| Crystal | Symmetry | Case | expt. | Method | Remark | Result |
|---|---|---|---|---|---|---|
| P-3m1 MgCl2(0001) on P4/nmm BaHI(001) | - | - | - | r2SCAN+rVV10 with HSE06 band edges | - | VBO (MgCl2 relative to BaHI) -2.97 eV; CBO (MgCl2 relative to BaHI) 0.542 eV |
| Mg/Si(111) | - | - | Mg on Si: Schottky barrier for electrons 0.4 eV (n-type Si), Schottky barrier for holes 0.56 eV (single crystal, (111) face, p-type, C-V) | r2SCAN with HSE06 band edges | - | φBn 0.459 eV; φBp 0.660 eV |
| D019 Ti3Al(0001) deposited on B1 MgO(100), fit 2 | - | - | - | r2SCAN+rVV10 with HSE06 band edges | this method failed a lab check: a barrier's change between two metals on one substrate | φBn 2.28 eV; φBp 4.42 eV |
| ZrNBr on HgI2 | - | - | - | r2SCAN+rVV10 with HSE06 band edges | this method failed a lab check: barrier for holes | VBO (HgI2 relative to ZrNBr) 0.531 eV |
| Fm-3m NaF(100) on Fm-3m CdO(100) | - | - | - | r2SCAN+rVV10 | - | W_sep 1.16 J/m²; minimum interfacial distance 2.33 angstrom; dipole potential step across the interface -0.805 eV |
| cubic CuCl(110) deposited on C-type Lu2O3(110) | - | - | - | r2SCAN+rVV10 | - | W_sep 1.23 J/m²; minimum interfacial distance 1.88 angstrom; dipole potential step across the interface 1.97 eV |
| rhombohedral Pt3Te4(0001) deposited on trigonal MgBr2(0001) | - | - | - | r2SCAN+rVV10 | this method failed a lab check: work of separation | W_sep 0.217 J/m² |
| PdSe2 monolayer in contact with Ti3C2Cl2 | - | - | - | r2SCAN+rVV10 with HSE06 band edges | this method failed a lab check: a barrier's change between two contacts, against spectra | φBn 0.909 eV; φBp 1.34 eV |
| cubic FeRh(100) deposited on B1 MgO(100), fit 2 | - | - | - | r2SCAN+rVV10 | this method failed a lab check: work of separation | W_sep 1.07 J/m² |
| F-43m ZnTe(110) on Fm-3m Li2Se(110) | - | - | - | r2SCAN+rVV10 | - | W_sep 0.853 J/m²; minimum interfacial distance 2.51 angstrom; dipole potential step across the interface 1.05 eV |
| Sc3MgO | P6_3/mmc | - | - | r2SCAN | - | heat of formation -1.32 eV per atom |
| Fm-3m Rh(110) on P63mc AlN(11-20) | - | - | - | r2SCAN+rVV10 | this method failed a lab check: work of separation | W_sep 2.50 J/m² |
| RuAl(110)/MgAl2O4(001) interface | - | - | - | r2SCAN+rVV10 with HSE06 band edges | - | φBn 3.11 eV |
| orthorhombic ZnCl2(100) deposited on wurtzite-stannite Cu2CdSiS4(010) | - | - | - | r2SCAN+rVV10 | - | W_sep 0.631 J/m²; minimum interfacial distance 2.32 angstrom; dipole potential step across the interface 0.734 eV |
| tetragonal MgF2(101)/hexagonal MoS2(0001) stack | - | - | - | r2SCAN+rVV10 with HSE06 band edges | - | VBO (MgF2 relative to MoS2) -4.59 eV; CBO (MgF2 relative to MoS2) 3.59 eV |
| cubic TiN(100) deposited on cubic Rb2Te(111) | - | - | - | r2SCAN+rVV10 | this method failed a lab check: work of separation | W_sep 0.299 J/m² |
| TiNi6Si | Fm-3m | (111) surface, no spin | - | r2SCAN | - | γ_surf 2.20 J/m² |
| ferroelectric orthorhombic HfO2(110)/cubic AlAs(110) stack | - | - | - | r2SCAN+rVV10 with HSE06 band edges | - | VBO (HfO2 relative to AlAs) -3.97 eV; CBO (HfO2 relative to AlAs) 0.0922 eV |
| MoTe2 monolayer in contact with NiSi2(110) | - | - | - | r2SCAN+rVV10 with HSE06 band edges | this method failed a lab check: a barrier's change between two contacts, against spectra | φBn 0.797 eV; φBp 0.578 eV |
| Sc2HfInB4 | P-6m2 | - | - | r2SCAN | - | mass density 6.75 g/cm3; cohesive energy of the solid 6.04 eV per atom; DOS(EF) 0.362 per eV per atom |
| orthorhombic SrSnO3(010) deposited on orthorhombic CaSnO3(010) | - | - | - | r2SCAN+rVV10 | - | W_sep 3.08 J/m²; minimum interfacial distance 2.06 angstrom; dipole potential step across the interface 1.26 eV |
| hexagonal Zr3Al3C5(0001) deposited on hexagonal ZnO(0001)B, fit 2 | - | - | - | r2SCAN+rVV10 | - | minimum interfacial distance 1.80 angstrom; dipole potential step across the interface -1.31 eV |
| cubic LaS(100) deposited on Cu3Au-type NbIr3(100) | - | - | - | r2SCAN+rVV10 | - | W_sep 2.87 J/m²; minimum interfacial distance 2.52 angstrom; work function of LaS minus that of NbIr3 -3.02 eV |
| Hf9HgSn2 | P4/mmm | - | - | r2SCAN | - | heat of formation -0.20 eV per atom |
| ZrNCl/Sb2Te3 bilayer | - | - | - | r2SCAN+rVV10 with HSE06 band edges | - | CBO (ZrNCl relative to Sb2Te3) -0.0669 eV |
| body-centered cubic K(110) deposited on orthorhombic Ca2SnO4(111) | - | - | - | r2SCAN+rVV10 | - | minimum interfacial distance 2.57 angstrom; dipole potential step across the interface -0.0310 eV |
| Na3CuTa4O12 | Pm | - | - | r2SCAN | - | mass density 7.56 g/cm3; energy above the lowest-energy combination of other phases 36 meV atom⁻¹; cohesive energy of the solid 6.38 eV per atom |
| tetragonal AlInP2(001) [zincblende (100)] deposited on cubic RuS2(100) | - | - | - | r2SCAN+rVV10 | - | W_sep 1.42 J/m²; minimum interfacial distance 2.60 angstrom; dipole potential step across the interface -0.410 eV |
| P63/mmc V2AlC(0001) on P-3m1 Ag2BaS2(0001) | - | - | - | r2SCAN+rVV10 with HSE06 band edges | this method failed a lab check: a barrier's change between two metals on one substrate | φBn -0.0207 eV; φBp 2.01 eV |
| In0.3125Ga0.6875Sb/AlAs0.3125Sb0.6875 (substrate: In0.125Al0.875Sb(001)) | - | - | - | HSE06 + SOC | - | CBO (AlAs0.3125Sb0.6875 relative to In0.3125Ga0.6875Sb) 0.407 eV; VBO (In0.3125Ga0.6875Sb relative to AlAs0.3125Sb0.6875) 0.485 eV; computed band gap Eg of In0.3125Ga0.6875Sb 0.299 eV; computed band gap Eg of AlAs0.3125Sb0.6875 1.19 eV |
| cubic PbTe(100)/cubic BeSe(100) stack | - | - | - | r2SCAN+rVV10 with HSE06 band edges | - | VBO (PbTe relative to BeSe) 0.199 eV; CBO (PbTe relative to BeSe) -2.75 eV |
| Al(001)/AlF3(11−20) interface | - | - | - | r2SCAN+rVV10 | this method failed a lab check: a work of adhesion's change between two substrates | W_sep 0.170 J/m²; adhesion energy Wad (capped at twice the metal's surface energy) 0.174 J/m²; contact angle (CA) 149 degrees |